According to CCSD(T)//ωB97X-D3(BJ), gaseous AlMe3 (name: trimethylaluminium (TMA)) has an IE_v of 9.93 eV and an adiabatic ionization energy (AIE) of 8.98 eV.
At the ωB97M-V//ωB97X-D3(BJ) level, gaseous TiCl2(OMe)2 (name: dichlorodimethoxotitanium) (remark: not checked against measurements) shows an IE_v of 10.76 eV, an adiabatic ionization energy (AIE) of 9.98 eV, a vertical electron affinity EA_v of 0.96 eV, an adiabatic electron affinity of 1.83 eV and a VDE (anion) of 2.49 eV.